{"formula": "hexagonal Zr3YN4", "sg": "P6_3mc", "xc": "DFT (r2SCAN)", "density [g/cm³]": 6.83, "energy above competing phases [meV/atom]": 91, "cohesive energy [eV/atom]": 6.92, "states at Fermi level [per eV per atom]": 0.27}